When a neutral La monovacancy (V_La) in Cu4InLa in No. 216 (relative to the pure elements, supercell of 24 atoms) is calculated with LDA (remark: doubtful: it includes the strain energy of another functional's geometry), the defect formation enthalpy ΔHf is 2.6 eV.
We ran vdW-DF2 on the CoIr2Ru (100) surface in No. 139 (7.5 Å slab) and found that its electronic DOS in a window of about ±0.2 eV centered on the Fermi energy is 1.632 states/eV per atom.
We ran r²SCAN on Hg3MgS3Se in No. 160 and found that its atomic volume is 26 A^3/atom.
We ran rev-vdW-DF2 on Mo substituting for Pt in L12 Pt3Ag in Pm-3m (1 in 24) and found that its electronic DOS in a window of about ±0.4 eV centered on the Fermi energy is 0.824 states/eV per atom.
When BF6K2 in No. 8 is calculated with vdW-DF, the electronic DOS in a window of about ±0.4 eV centered on the Fermi energy is 0.300 states/eV per atom.
We ran HSEsol on Ag2Zr in No. 139 and found that its calculated electronic band gap is 0.0 eV.
When a neutral Ge monovacancy (V_Ge) (site 2 of 2) in GeY2 in No. 157 (supercell size: 27 atoms) is calculated with r2SCAN+SOC, the electronic DOS in a window of about ±0.4 eV centered on the Fermi energy is 1.147 states/eV per atom.
When S2Sn3Te2 in No. 12 is calculated with PET-OMAD-S (machine-learned potential), the formation energy from the elements is -0.3 eV atom⁻¹.
We ran HSE06 on the PoSr (110) surface in No. 225 (11.9 Å slab) and found that its specific surface energy is 0.6 J/m².
When the FePdSi2Y (100) surface in No. 119 (11.8 Å slab) is calculated with LDA (remark: doubtful: it includes the strain energy of another functional's geometry), the specific surface energy is 2.3 J/m².
When Ag2Ca4Sr in No. 11 is calculated with PET-OMat-S (machine-learned potential), the formation energy from the elements is -0.2 eV atom⁻¹.
When AgAu4Sn in No. 12 is calculated with r²SCAN, the electronic DOS in a window of about ±0.2 eV centered on the Fermi energy is 0.238 states/eV per atom.
We ran BEEF-vdW on a substitutional O impurity at the N site (O_N) in N2TeU2 in No. 139 (on 1 of 10 sublattice sites) and found that its electronic DOS in a window of about ±0.4 eV centered on the Fermi energy is 1.380 states/eV per atom, its spin polarisation in the vicinity of the Fermi level is 96.91 %, its net magnetic moment of the simulation cell (spin only) is 21 μ_B and its largest local spin magnetic moment μ_spin is 2.102 μ_B.
We ran SevenNet-0 (machine-learned potential) on a substitutional Se impurity at the Te site (Se_Te) in CuGaTe4Zn2 in No. 121 (on 1 of 20 sublattice sites) and found that its energy of substitution is -0.3 eV.
We ran PET-OMat-S (machine-learned potential) on SrCu2Si2 in I4/mmm and found that its formation energy from the elements is -0.4 eV atom⁻¹.
When a neutral S self-interstitial (S_i) in AsS2Sc3 in No. 71 (relative to the pure elements, supercell of 30 atoms) is calculated with HSE06 (remark: doubtful: it includes the strain energy of another functional's geometry), the defect formation enthalpy ΔHf is 2.5 eV.